{"formula": "WTiC", "sg": "#33", "xc": "PET-OMat-S (machine-learned potential)", "remark": "without LO-TO splitting", "ω_max(Γ) [cm⁻¹]": 716}
{"formula": "Na3Cl2Br", "sg": "P-6m2", "xc": "PW91", "remark": "without LO-TO splitting", "ω_max(Γ) [cm⁻¹]": 241}